First-principles data

r2SCAN+rVV10 predicts that the (510) facet of orthorhombic Mg4ZnSe5 (Cmc2_1) has a surface energy of 0.57 J m⁻².
DFT-r2SCAN predicts that the (10-2) facet of monoclinic La2IrGa (P2_1/m) has a surface energy of 0.83 J m⁻².
DFT-r2SCAN predicts that the (112) facet of orthorhombic CsAsTeO6 (Imma) (remark: may be polar) has a surface energy of 0.87 J m⁻².
r2SCAN+rVV10 predicts that the (100) facet of cubic barium metastannate (Pm-3m) has a surface energy of 1.42 J m⁻².
r2SCAN+rVV10 gives the (100) facet of orthorhombic K2CuP (Cmcm) a surface energy of 0.38 J m⁻².
DFT-r2SCAN gives the (101) facet of tetragonal ScNb2Al4 (I4/mmm) a surface energy of 1.92 J m⁻².
DFT-r2SCAN predicts that the (100) facet of orthorhombic distrontium silicate (Pnma) has a surface energy of 1.02 J m⁻².
DFT-r2SCAN predicts that the (110) surface of YP5 (P21/m) has a surface energy of 0.78 J m⁻².
DFT-r2SCAN gives the (13-41) facet of rhombohedral Ra12CaAu7 (R-3) a surface energy of 0.40 J m⁻².
DFT-r2SCAN predicts that the (140) facet of orthorhombic Mn3Co2RhAs3 (Amm2) has a surface energy of 1.19 J m⁻².
DFT-r2SCAN predicts that the (101) facet of orthorhombic BaMgTe2 (Pnma) (remark: perhaps lowered by a distortion) has a surface energy of 0.39 J m⁻².
DFT-r2SCAN gives the (11-1) facet of monoclinic Ag24TaSb7S32 (Cm) a surface energy of 0.29 J m⁻².